Computed values

Calculations on the reaction (CH3)2NNH2* → N(CH3)2* + NH2* on Ru(0001) precovered with 9.8 O per nm² (1.02 nm² cell) with harmonic transition-state theory on RPBE//rev-vdW-DF2 (remark: may be too fast, as any rise to the separated fragments isn't counted) yield a log10 of the forward rate constant in s⁻¹ (200 °C) of 6.8, a log10 of the forward rate constant in s⁻¹ (300 °C) of 8.0 and a log10 of the forward rate constant in s⁻¹ (400 °C) of 8.9.